r²SCAN predicts that zinc-blende InSb (F-43m) (at 1 GPa) has a lattice parameter a of 6.509 Å, a ρ_calc of 5.699 g/cm^3, a ⟨dNN⟩ of 2.818 Å, a smallest first-neighbour distance of indium of 2.818 Å, a maximum first-shell bond length around indium of 2.818 Å and a ΔV/V of -2.246 %. Experiment gives InSb (F-43m) at ambient pressure a = 6.48 Å (300 K). Experiment gives InSb (cubic, F-43m) at ambient pressure a density of 5.78 g/cm³.
HSE predicts that ZnAl4As4Se (R3m, #160) has a lattice parameter a of 4.021 Å, a length of lattice vector c of 49.26 Å, a ρ_calc of 3.987 g/cm^3 and a ⟨dNN⟩ of 2.441 Å.
GGA-PBEsol gives CuNi4Zn5 (P4/mmm) a formation energy per atom of -0.24 eV/atom.
HSE gives ZrFeRhGa (F-43m, #216) (+1.5% isotropic strain within the (001) plane) (remark: without LO-TO splitting) a highest Γ-point phonon frequency of 252 cm-1.